HSE06 gives fluorite-type RaF₂ a formation energy from the elements of -3.92 eV/atom.
r2SCAN gives Au₂HfIn (No. 225) a theoretical density of 14.93 g/cm3, an energy relative to competing phases of 66 meV/atom, a cohesion energy of 4.34 eV/atom and a density of states at the Fermi level of 0.27 per eV per atom.
r2SCAN predicts that NaScGe2O6 (C2/c) has a formation energy from the elements of -2.43 eV/atom.
r2SCAN+rVV10 gives the (11-2) surface of Cu2GaTe3 (Cc) a surface energy σ of 0.62 J m⁻².
r2SCAN predicts that Hf₃SiO₈ (No. 121) has a single-particle level of the hole polaron measured from the VBM of 1.86 eV and a self-trapping energy EST of a hole of 0.667 eV.
r2SCAN+U predicts that FeTiTaO₆ (No. 102) has a volume per atom of 10.9 Å³ per atom.
the study of a defect (r2SCAN, against HSE06's band edges) gives interstitial Co in AgZn3InS5 (P1) a ΔEf of the defect at midgap under optimal growth conditions for its formation of 2.03 eV and an energy to form the interstitial from its elemental reservoir at a mid-gap Fermi level of 1.68 eV.
the study of a defect (r2SCAN+rVV10, against HSE06's band edges) gives Sc at the Sn position in MgBeSn₂As₄ (No. 82) a ΔEf of the defect at midgap under optimal growth conditions for its formation of 1.54 eV and a ΔHf of the defect at EF = E_VBM + Eg/2 on its energetically preferred site, in its most favorable growth limit of 1.54 eV.
r2SCANh predicts that Be₁₅SnSe₈S₈ (No. 42) has a calculated electronic band gap of 1.37 eV.
HSE06 predicts that Cu3TaTe4 (P-43m) has a calculated minimum direct band gap of 2.28 eV and a calculated E_gap with SO coupling of 1.66 eV.
r2SCAN+U gives the (201) face of SmCrGeO₅ (No. 55) a surface energy σ of 1.48 J m⁻².
r2SCAN gives the (100) face of Ir₈SiAs₂₃ (No. 6) a surface energy σ of 1.23 J m⁻².
HSE06 predicts that KAgSe (P4/nmm) has a calculated electronic band gap of 1.37 eV.
the study of a defect (r2SCAN+rVV10, against HSE06's band edges) predicts that interstitial Cu in Ag2CdSnSe3S (Cm) has a ΔEf of the defect at midgap under optimal growth conditions for its formation of 0.93 eV and an energy to form the interstitial from its elemental reservoir at a mid-gap Fermi level of 0.50 eV.
r2SCAN predicts that GeSiSe₄ (No. 82) has a bulk modulus B of 22 GPa.
RPBE gives the (001) surface of Mn6Co5Ga (Cmmm) (slab: large) an energy of hydrogen adsorption with the revised Perdew–Burke–Ernzerhof (RPBE) functional of -0.41 eV, an energy of nitrogen adsorption with the revised Perdew–Burke–Ernzerhof (RPBE) functional of -1.26 eV and a ΔE_H* − ΔE_N* (RPBE) of 0.848 eV.